According to PBEsol, the band of the antisymmetric Si-H stretch of SiH2 bonded to two Ge (one mode per cell) at the reacting site before the step SiH2* → SiH* + H* (bridging neighbouring atoms of two dimers in one row (Ge and Ge)) on Si(001)-(2×1) with its outermost layer of Ge, otherwise bare (A_cell = 2.4 nm²) has an average interatomic distance in the bonds that stretch of 1.508 Å.
According to PBEsol, Si substituting for Sc at the coincidence interface of Al3Sc(111) with Si-terminated 3C-SiC(111) (Γ = 1/1.16 atoms/nm², 4:13 interface supercell, twisted by 13.9°, SiC lattice strained 4.1% and 4.1%) (remark: the same calculation in r2SCAN missed its lab check; an idealized interface, with no sites tried inside the SiC; the conductor would break within itself first; includes a transfer of charge that parted faces wouldn't have) has a Rice-Wang embrittlement energy per solute atom, signed negative for embrittlers and positive for cohesion enhancers, solute ending up on the SiC fracture surface of -0.08 eV.
At the transition-state theory on RPBE with PBEsol's prefactor level, a single Au atom adsorbed on the Ti(0001) surface at a biaxial tensile strain of 3% (remark: not checked against measurements; only a scale, as the barrier is under 3 kT) shows a per-path rate constant for hopping in the lowest-barrier direction at 250 °C of 1.3e+11 s⁻¹ and a per-path rate constant for hopping in the lowest-barrier direction at 400 °C of 2.3e+11 s⁻¹.
At the r²SCAN level, an O atom (bonded to 3 Ga; 2.77 Å from the defect) at an O vacancy holding one H (charge -1; as H on metal; the missing O was bonded to 2 Ga and 2 Zn; nearest metals Ga at 1.6 Å, Zn at 1.7 Å, Zn at 2.0 Å, Ga at 2.5 Å and Zn at 3.4 Å) in amorphous InGaZnO4 cooled from the melt at 3 K/ps (remark: not checked against measurements; a learned potential made the glass; it may ionize in a larger cell; metals trap two of the electrons, and in HSE06 such forms are almost never as stable as charge +1; without the cell's charged background, about 0.2 eV higher per unit of positive charge; with the core hole its sign may differ) shows an initial-state ΔBE(O 1s) vs. the O mean in the defect-free film of 0.53 eV and a defect-induced initial-state shift in the O 1s binding energy of the same atom of -0.18 eV.
At the r2SCAN ΔSCF on r2SCAN+rVV10 geometries level, an N atom (in C8H24N4Ta; bonded to 2 C and Ta; N-C 1.44 to 1.46 Å, N-Ta 2.10 Å; one of 2 alike) of the adsorbed product of the step O-H* + Ta(NMe2)5 → O-Ta(NMe2)4* + HNMe2 on hydroxyl-covered wurtzite-type ZnO(0001) bearing 5.6 bridge-bonded OH groups per square nanometer (at a coverage of 0.92/nm²) (remark: its lab check passed, but had no case like this; the slab has an unscreened polarization field; the slab's own field lowers the top's lines by roughly 0.2 eV against the substrate's; the product may have lower forms) shows an E_B(N 1s) (adsorbate-free surface E_vac = 0, calibrated to one experimental line) of 400.26 eV.
At the r2SCAN+rVV10 level, AsH3* on bixbyite In2O3(111) fluorinated with 3.4 bridging F per nm² (coverage 0.56 per nm², reacted: split into AsH2 (on O) and H (on O), 1 As-H bond opened) (remark: not checked against measurements; electrons probably enter the slab's conduction band, so it's sensitive to the cell and method; other products may be lower) shows an E_ads for reactive adsorption from the gas phase (negative if exothermic) of -0.57 eV.
According to HSE06 on r2SCAN geometries, an O atom (of a hydroxyl; neighbours Ga at 1.97 Å (which has 4 O), Ga at 1.98 Å (5 O), In at 2.42 Å (6 O); H at 0.998 Å; 1.0 Å from the defect) at interstitial H (charge -1; as a hydroxyl; nearest metals Ga at 2.3 Å, Ga at 2.5 Å, Ga at 2.5 Å, Ga at 2.6 Å and In at 3.0 Å) in amorphous indium-gallium oxide (1:2 In:Ga) (remark: such values missed their lab check; a learned potential made the glass; metals trap two of the electrons, and in HSE06 such forms are almost never as stable as charge +1; includes a lasting rearrangement of the glass) has an oxygen-17 quadrupolar coupling C_Q of -4.02 MHz and an EFG tensor asymmetry of 0.89.
At the DD-r2SCAN level, a Si-for-Hf substitution in HfZrO4 (#7) (total magnetization (μB): 1 for q = +1, 0 for q = 0) (remark: it has rearranged away from the named sites) shows a (+/0) level relative to the valence band maximum of 1.44 eV and a (+/0) level's depth below the conduction band minimum of 4.89 eV.
At the B3LYP-D4/C-PCM level, the first transition state in the aqueous oxidation of the Si-Ge bond of SiH(GeH3)(OH)-GeH3 (a cluster model of SiGe) by H2O2 with HCl (3 further explicit waters, etchant at 1 mol/L, its parts already together, multistep oxidation; at this point: Si-O forms and H transfer) shows a Si(central)–Ge(leaving) bond length of 2.388 Å, an imaginary frequency (absolute value) of 293 cm-1, a length of the partially formed Si-O bond of 1.918 Å and an angle θ between the incipient bond and the bond to the leaving group (LG) of 95 deg.
According to r2SCAN+rVV10, a surface Ti atom (bonded to 5 O, and to N of the adsorbate; 0.8 Å below the adsorbate-free surface's top heavy atom) beside intact adsorbed N2O on clean anatase-TiO2(101) slab (at a coverage of 0.86/nm²) has a shortest Ti–O bond of 1.80 Å, a longest Ti–O bond of 2.05 Å and a d(Ti–N_ads) of 2.50 Å.
At the RPBE at r2SCAN's lattice level, a N-for-P substitution next to a P vacancy in zinc blende InP (#216) (charge -1, C1 symmetry, local vibrational mode: the 3rd highest of 3) shows a harmonic frequency calculated in the 64-atom host supercell with one k-point of 383 cm-1.
According to r2SCAN+rVV10, the band of the bend of CH bonded to two C (mixed with the C-C stretch of CH bonded to two C; the 2nd highest in wavenumber of 9 such; one mode per cell) at the reacting site after the step N-H* + SiPh(OMe)3 → N-SiPh(OMe)2* + MeOH on NH2/NH-terminated β-Si3N4(0001) (6.0 NH2 nm⁻², 6.0 NH nm⁻²) (A_cell = 1.5 nm²) (remark: the product may have lower forms) has a contrib. of named motion to band of 62 %.
At the CCSD(T)//ωB97X-D3(BJ) level, the gas-phase dissociation Hdmamp → (CH3)2NCHC(CH3)2OH + H (parent molecule: 1-dimethylamino-2-methyl-2-propanol) (remark: not checked against measurements) shows a BDE at 0 K of 3.94 eV.
According to r2SCAN on HSE06 geometries, a Mg-for-Hf substitution next to a Ta-for-Hf substitution in ferroelectric orthorhombic HfO2 (charge 0, spin 1/2, about C1 symmetry, nucleus: O with 3 Hf at 2.05 to 2.15 Å, 2.76 Å from the atom with the most spin) (remark: this charge is never the stable one; the electron may be partly the host's own) has a C_Q(¹⁷O) of 2.20 MHz and a net unpaired spin inside the atomic Voronoi polyhedron of 0.026 electrons.
According to r2SCAN on r2SCAN+rVV10 geometries, a surface O atom (bonded to 3 Al, and to Ga of the adsorbate; 0.5 Å below the adsorbate-free surface's top heavy atom) beside reacted GaMe3 (split into C2H6Ga (on O) and CH3 (on Al)) on bare amorphous Al2O3 (coverage 0.90 per nm²) (remark: one small patch, and a learned potential made the glass; other products may be lower) has a Bader charge on O in the ground state of -1.63 e and a final-state Bader charge of O, including the core-hole charge of -0.95 e.
According to RPBE, Al on B's site next to C on B's site in h-BN (P63/mmc) (at the measured lattice, charge +1, C1 symmetry) has a mean separation of the defect's carbon atom from 2 neighbouring nitrogen atoms of 1.354 Å.